Calculated properties

Within r²SCAN + one-dimensional multiphonon theory with HSE06 coupling, a vacancy–vacancy defect pair (V_Si–V_N) in beta-trisilicon tetranitride (N site surrounded by 3 Si atoms averaging 1.74 Å away, m_tot(q = -1) = 0 μB, m_tot(q = -2) = 1 μB, q = -2 not in its ground-state configuration) (remark: one charge is never the lowest (negative U); one vibration describes it poorly; the carrier changes its orbital on the way; from an extrapolated curve; near or past the s-wave limit, so it only shows fast capture; such values missed their lab check badly, and real capture can be far faster) is found to have a direct nonradiative multiphonon hole capture cross section at T = 300 K, initial charge state -2 of 2.9e-13 cm².

Within DFT (r2SCAN), an O atom (bonded to 2 In and 1 Zn; 2.73 Å from the defect) at interstitial H (charge -1; as H on metal; nearest metals In at 1.8 Å, In at 2.8 Å, Zn at 3.1 Å, Ga at 3.1 Å and Zn at 3.3 Å) in amorphous InGaZnO4 generated with a cooling rate of 270 K/ps (remark: such values missed their lab check; a learned potential made the glass; usually not the lowest form at this charge) is found to have an oxygen-17 quadrupolar coupling C_Q of 4.23 MHz and an EFG asymmetry parameter η of 0.45.

Within r²SCAN-D4//ωB97X-D3(BJ), the BCl3⁻/BCl3(thf) DEA channel (gas phase, intact THF as the neutral fragment) (thf: tetrahydrofuran) (remark: not checked against measurements) is found to have a thermochemical threshold at 0 K of 0.03 eV.

Within HISS, Ge substituting for Si in low quartz (silicon(IV) oxide) (N↑ − N↓ equivalent to 0 μB at q = 0 and 1 μB at q = -1) (remark: the same atoms are lower as another defect; such values missed their lab check) is found to have a vertical photoionisation energy for electron release from charge state -1 of 3.83 eV and an E_em for hole capture at q = -1 (vertical, if radiative) of 5.15 eV.

Within harmonic transition-state theory on r²SCAN+rVV10//rev-vdW-DF2, CH3CHCH* → CH2CHCH* + H* on the Al-terminated θ-CuAl2(001) surface (remark: the same calculation in rev-vdW-DF2 missed its lab check on barriers) is found to have a log10(k_1/s⁻¹), forward step, T = 200 °C of 0.8, a log10(k_1/s⁻¹), forward step, T = 300 °C of 2.9, a log10(k_1/s⁻¹), forward step, T = 400 °C of 4.4 and a log10 of the reverse reaction rate per site in s⁻¹ at unit coverages and 300 °C of 6.5.

An O atom (bonded to H and C) of intact adsorbed acetic acid on clean Cu(111) (surface coverage 1.14 nm⁻²) was studied in PBEsol ΔSCF on r²SCAN+rVV10 geometries (remark: not checked against measurements), where its O 1s core-electron binding energy shift (ΔCEBE) from the O with bonded neighbours H and C in AcOH vapour, once the pre-adsorption work function is added to the surface value equals -1.79 eV.

Within PBE0-D3(BJ)/SMD//B3LYP-D4, the aqueous cleavage of the Si-O bond of Si(OSiH3)F2-OSiH3 (a cluster model of SiO2) by two HF (3 further explicit waters, etchant at 1 mol/L, its parts already together, associative path) (remark: this method missed its lab check; the change with temperature is unreliable) is found to have a log₁₀(k_TST/s⁻¹) per bond (80 °C, [preassociated etchant] = 1 M) of 2.9.

The etch step *ZrF4 + HF(g) → *ZrF4-F + H (on 1 O) (HF splitting its H-F bond) on fluorinated monoclinic ZrO2(-111), with 18.0 F per nm² (at a site with one Zr that starts bonded to O at 1.97, O at 1.99, O at 2.24, F at 2.02, F at 2.07, F at 2.16 and F at 2.36 Å, 1.33 nm² cell) was studied in RPBE//r²SCAN+rVV10 (remark: not checked against measurements; the surface is metastable, as it has a lower form), where its E(TS) − E(adsorbed reactants) equals 1.29 eV and its transition-state energy relative to the separated reactants equals 1.28 eV.

Si-C bond breaking by HF in the water-solvated SiF3-CH3 cluster model of a low-permittivity organosilicate (2 extra explicit H2O, [etchant] = 1 M, associative pathway) was studied in PBE0-D3(BJ)/SMD//B3LYP-D4 (remark: this method missed its lab check), where its Gibbs energy change ΔG for forming the prereaction complex from the separated reactants at 25 °C equals 31.3 kJ/mol, its activation free energy ΔG‡ from the isolated reactants to TS1 at 25 °C (H transfer with formation of the Si-F bond) equals 44.4 kJ/mol, its G(adduct intermediate) − G(separated reactants) at 25 °C equals 39.5 kJ/mol, its Gibbs energy of the second transition state relative to the separated reactants (Si-O forms, Si-C breaks and 2 H transfers, 25 °C) equals 140.4 kJ/mol and its product-complex free energy at 25 °C, referenced to the free reactants equals -55.4 kJ/mol.

Within harmonic transition-state theory on optB88-vdW//rev-vdW-DF2, the reaction cyclo[CCHCHCHCH]* → cyclo[CCHCCHCH]* + H* on N-terminated ε-TaN(10-11) (remark: the same calculation in rev-vdW-DF2 missed its lab check on barriers) is found to have a log10(k_1/s⁻¹), forward step, T = 200 °C of -4.3, a log10(k_1/s⁻¹), forward step, T = 300 °C of -1.4, a log10(k_1/s⁻¹), forward step, T = 400 °C of 0.8 and a log10 of the reverse reaction rate per site in s⁻¹ at unit coverages and 300 °C of -0.4.

Within optB88-vdW//rev-vdW-DF2, a CH3CH(CH3)NH2 surface species on NiSi(010) with Ni and Si in the outermost layer (axis lengths b < a < c) (remark: the same calculation in rev-vdW-DF2 missed its lab check on binding energies) is found to have a Gibbs free energy change on adsorption (harmonic) at 200 °C and 10 Pa of -0.24 eV, a Gibbs free energy change on adsorption (harmonic) at 300 °C and 10 Pa of 0.02 eV and a Gibbs free energy change on adsorption (harmonic) at 400 °C and 10 Pa of 0.28 eV.

A Si monovacancy in ZrSi2 (zirconium disilicide) [Cmcm] was studied in DFT-PBEsol (remark: the same calculation in r2SCAN missed its lab check on diffusion in compounds), where its c-axis diffusion activation energy Q, E_f + E_m, stoichiometric composition at 300 °C equals 1.62 eV.

A Si atom (bonded to 4 O at 1.61 to 1.64 Å; 5.6 Å from the defect's centre; 5.3 Å into the amorphous SiO2 from the interface) at interstitial H (charge -1; 3.0 Å into the amorphous SiO2 from the interface) in a stack of all-amorphous HfO2-on-SiO2 stack was studied in HSE06 ΔSCF (remark: atoms' shifts narrowly missed their lab check; one small model of the interface; includes a wider rearrangement of the stack; the frozen core made Si's shifts 12% too large in test molecules), where its ΔE_B(Si 2p) relative to the same atom in the defect-free system equals -0.01 eV.

An O atom (bonded to 2 In and 1 Zn; 3.06 Å from the defect) at an O vacancy (charge 0; the missing O was bonded to 1 In, 1 Ga and 2 Zn; nearest metals Ga at 1.4 Å, Zn at 1.4 Å, In at 2.5 Å, Zn at 2.7 Å and Zn at 3.4 Å) in amorphous mixed oxide of indium, gallium and zinc in the atomic proportions 1:3:2 was studied in DFT (r2SCAN) (remark: such values missed their lab check; a learned potential made the glass; the sign means little, as η is near 1), where its oxygen-17 quadrupolar coupling C_Q equals -4.76 MHz and its EFG asymmetry parameter η equals 0.94.

Within PBE0-D3(BJ)//ωB97X-D3(BJ), dissociative ionization of gas-phase RuHCl2 by electron impact to give RuCl2⁺ + H + 2e⁻ (remark: not checked against measurements) is found to have a thermochemical threshold at 0 K of 11.89 eV.

Sb-doped 4H-SiC (P6₃mc, 1.3×10²¹ cm⁻³, 2.78% of C sites substituted) (r2SCAN cell dimensions of the dopant-free crystal, periodic neutral dopants, h site 4-fold coordinated by Si, local point group 3m, spin-orbit effects excluded) was studied in HSE06 on r²SCAN geometries (remark: not checked against measurements; another form is close in energy, and other methods may prefer it), where its E(lowest split CBM level, doped) − E_CBM(undoped) equals -0.261 eV, its Bloch spectral weight of the lowest-lying level of the split CB edge equals 75 %, its doping-induced energy shift of the second level from the bottom of the split CB edge manifold equals -0.030 eV and its unfolding weight of the second CBM sublevel in order of increasing energy equals 18 %.

Within DFT (r2SCAN), an In atom (with a share of the trapped electrons; neighbours O at 2.17, 2.18 and 2.19 Å; nearest metal In at 2.90 Å; 3.46 Å from the defect) at interstitial H (charge -1; as a hydroxyl; nearest metals Ga at 2.4 Å, In at 2.6 Å, In at 2.6 Å, Ga at 2.8 Å and In at 2.9 Å) in non-crystalline In-Ga oxide of metal composition In:Ga = 2:1 (remark: such values missed their lab check, which had only other elements; a learned potential made the glass; metals trap two of the electrons, and in HSE06 such forms are almost never as stable as charge +1) is found to have a C_Q (e²qQ/h) of ¹¹⁵In of -331 MHz and an EFG asymmetry parameter η of 0.44.

A vacancy of Al next to interstitial H in wurtzite AlN [P63mc] (charge +1, spin 3/2, about Cs symmetry, nucleus: H with 1 N at 1.02 Å, part of the defect, 2.61 Å from the atom with the most spin) was studied in DD-PBE0 on HSE06 geometries (remark: a state with opposed spins is lower; the ground state is unsure), where its ¹H Fermi contact coupling equals 0.17 MHz, its T(¹H) (A∥ = A_iso + 2T) equals 1.96 MHz and its net spin within the atom's Voronoi cell equals 0.047 electrons.

A Zn atom (bonded to 3 O; to 4 O without the defect; 1.57 Å from the defect) at an O vacancy holding one H (charge -1; as H on metal; the missing O was bonded to 1 Ga and 2 Zn; nearest metals Zn at 1.6 Å, Ga at 1.6 Å, Zn at 2.2 Å, Zn at 2.6 Å and In at 3.3 Å) in amorphous mixed oxide of indium, gallium and zinc in the atomic proportions 2:1:1 was studied in DFT (r2SCAN) (remark: such values missed their lab check; a learned potential made the glass; the structure isn't a minimum in HSE06; it may ionize in a larger cell; metals trap two of the electrons, and in HSE06 such forms are almost never as stable as charge +1), where its ⁶⁷Zn quadrupolar coupling constant C_Q equals 29.3 MHz and its EFG asymmetry parameter η equals 0.67.

Within r²SCAN+rVV10, the reaction H* + H* → H2(g) (recombinative desorption) at neighbouring atoms of two dimers in one row (Si-H and Si-H) on otherwise clean Si(001)-2×1, with one C atom as the first atom's partner in its dimer (2.36 nm² cell) is found to have a ΔZPE‡ of -0.12 eV and a ZPE correction to the reaction energy, with separated products as the final state of -0.15 eV.

the surface reaction cyclo[CCCHCHCHCH](ads) → cyclo[CCCCHCHCH](ads) + H(ads) on Mo(321) was studied in optB88-vdW//rev-vdW-DF2 (remark: not checked against measurements), where its energy of reaction with all species adsorbed separately equals -0.01 eV.

Within r²SCAN+rVV10, Sc-doped wurtzite AlN with Sc on 25% of cation sites (zero stress, one Al36Sc12N48 special quasirandom structure (SQS), single-domain) is found to have a piezoelectric tensor element e33 of 2.25 C m⁻², a piezoelectric tensor element e31 of -0.72 C m⁻², a piezoelectric tensor element e15 of -0.26 C m⁻² and an e31,f of -1.90 C m⁻².

Within hybrid DFT (HSE06), N migration by the interstitial mechanism in α-quartz GeO2 [P3121] (path: the lowest for long-range travel, charge -1) (remark: a rival form or path lies close; not checked against measurements) is found to have a lowest principal component of the activation elastic dipole tensor, transition state minus the orientation average of the ground state (positive if the crystal expands) of -6.5 eV, a middle principal value of the elastic dipole difference between the transition state and the orientational average of the ground state, positive for expansion of -2.0 eV and a highest principal value of the activation elastic dipole tensor (saddle point minus orientation-averaged ground state, positive for expansion) of 2.8 eV.

Within DFT-PBEsol, a Mg interstitial defect in wurtzite gallium mononitride (in the lowest-energy configuration along its migration path) (remark: a rival form or path lies close; not checked against measurements) is found to have a defect relaxation volume in charge state +2 at E_F = E_VBM of 11.8 Å3 and a ΔV_rel (q = +2, E_F = E_C) of 23.0 Å3.

Cu_Ru in Ru(10-10) (site depth 0.7 Å) was studied in rev-vdW-DF2 (remark: this method missed its lab check on pure metals), where its substitution energy of Cu for Ru relative to bulk Cu and bulk Ru equals 0.23 eV and its segregation energy E_seg with respect to the same type of site at a depth of 4.6 Å (negative if this site is favoured) equals -0.62 eV.

A Ga atom (bonded to 4 O; to 5 O without the defect; 3.21 Å from the defect) at an O vacancy (charge 0; the missing O was bonded to 3 Ga; nearest metals Ga at 1.7 Å, Ga at 1.9 Å, Ga at 3.1 Å, Ga at 3.2 Å and Ga at 3.7 Å) in amorphous Ga2O3 was studied in LAK on r²SCAN geometries (remark: such values missed their lab check; a learned potential made the glass; includes a lasting rearrangement of the glass), where its ⁷¹Ga quadrupolar coupling constant C_Q equals -15.8 MHz.

MoO2Cl2 adsorbed on hydroxylated anatase TiO2(001), with 4.7 terminal OH per nm² (coverage 0.78 per nm², intact) was studied in ωB97M-V//r²SCAN+rVV10 (remark: not checked against measurements; distant slab atoms move, so it may depend on the cell's size; the real surface's reconstruction is left out), where its energy of adsorption, negative when adsorption is favorable equals -1.23 eV.

An O atom (bonded to 1 In and 2 Ga; 2.77 Å from the defect) at an O vacancy holding one H (charge -1; as H on metal; the missing O was bonded to 1 In and 3 Ga; nearest metals Ga at 1.5 Å, Ga at 2.1 Å, Ga at 2.1 Å, In at 2.3 Å and In at 3.5 Å) in amorphous In-Ga oxide (In:Ga = 1:5) was studied in DFT (r2SCAN) (remark: not checked against measurements; a learned potential made the glass; metals trap two of the electrons, and in HSE06 such forms are almost never as stable as charge +1; without the cell's charged background, about 0.2 eV higher per unit of positive charge; with the core hole its sign may differ), where its O 1s XPS binding energy shift (initial-state approximation) referenced to the mean of all O sites in the defect-free film equals -0.19 eV and its initial-state oxygen 1s core-electron binding energy minus that of the same atom without the defect equals -0.12 eV.

The reaction C5H13O3Si* + H2 → C5H14O3Si + H* at a full inhibitor layer of trimethoxy(propyl)silane (bound by Si(nPr)(OMe)3 + H* → SiC5H13O2* + CH4O; 1.6 per nm²) on amorphous Ta2O5 surface bearing 4.7 OH groups per nm² (surface cell area 1.27 nm², p = 10 Pa) was studied in transition-state theory on optB88-vdW//r²SCAN+rVV10 (remark: r2SCAN+rVV10 missed its lab check on layers' densities and losses; one patch of a glass that a learned potential made; the loss may only thin the layer; the slab has a lower form; with estimated vibrations), where its log10(r_net / s⁻¹) per site at 150 °C, competing reactions neglected equals -28.5, its log10(r_net / s⁻¹) per site at 250 °C, competing reactions neglected equals -21.2, its log10(r_net / s⁻¹) per site at 350 °C, competing reactions neglected equals -16.2 and its log10(r_net / s⁻¹) per site at 450 °C, competing reactions neglected equals -12.7.

dissociative electron attachment to gas-phase AsH(vinyl) yielding C2H3⁻ and neutral AsH was studied in CCSD(T)//ωB97X-D3(BJ) (remark: not checked against measurements), where its thermochemical threshold at 0 K equals 2.27 eV.

Within DFT (r2SCAN), TiN [Fm-3m] (in biaxial tension in (111), equal strains in the plane, free along its normal) (remark: past the first instability in r2SCAN) is found to have a relative volume change at 20% biaxial strain of 20.0 %.

Within r²SCAN on r²SCAN+rVV10 geometries, the reaction S-S + HF → S-F + H-S of one molecule with one S-S bond in vitreous GeS2 (at one 2.02 Å bond picked for a low product and as typical, with the attacked S bonded to 1 S and 1 Ge, and the leaving S to 1 S and 1 Ge at an angle of 105° to the bond) (remark: not checked against measurements; a learned potential made the glass) is found to have an energy of the unreacted molecule adjacent to the bond vs. the isolated molecule and guest-free glass of -0.24 eV.